Computed values

[SevenNet-0 (machine-learned potential)] Nb2TaRb3O9 (#8): softest optical mode frequency at q = 0 (negative if unstable) = 54.91 cm-1
[PBEsol] L10 FeNi (#123), +1.6% uniaxial strain along [001], other dimensions held: softest optical mode frequency at q = 0 (negative if unstable) = 202.6 cm-1